Computed values

* Ru2AgCu5 in P3m1, trigonal, -3% uniaxial strain along [0001]: LAK DOS near EF (about ±0.2 eV) 0.759 states/eV per atom, strain energy 8.629 meV per atom, σ (uniaxial, tension positive) -6.050 GPa
* Cd2Pb in Fm-3m, on the lattice of Mg2Pb: DFT-LDA DOS near EF (about ±0.2 eV) 0.295 states/eV per atom, ⟨vF⟩ 10.33 10⁵ m/s
* WNi3 in P63/mmc: hybrid DFT (HSE06) DOS near EF (about ±0.2 eV) 0.527 states/eV per atom
* Ta5W2 in C2/m, -0.5% biaxial strain in the (001) plane: SG4 DOS near EF (about ±0.2 eV) 0.918 states/eV per atom
* InB3N3Sb in Cm: HSE12s (remark: doubtful: it relaxed to a cell whose proportions differ from the given one's by over 8%) DOS near EF (about ±0.2 eV) 0.180 states/eV per atom
* HfPt3Si4 in Pm, monoclinic: DFT (r2SCAN) DOS near EF (about ±0.2 eV) 0.317 states/eV per atom
* CuHfN2 in I41/amd: AM05 DOS near EF (about ±0.2 eV) 0.431 states/eV per atom
* YSn2 in Cmcm, orthorhombic, -1.2% biaxial strain in the (001) plane: DFT (PBEsol) DOS near EF (about ±0.2 eV) 0.432 states/eV per atom, strain energy 2.726 meV per atom, direction-averaged in-plane stress σip (positive for tension) -1.403 GPa